First-principles data

- BiGa2SbSe4Te2 (Cm), in the unit cell of In2BiSbSe4Te2: r2SCAN+D3(BJ) mean distance to the nearest neighbour 2.624 Å, mean distance from the Ga site to its 6 nearest neighbours 2.899 Å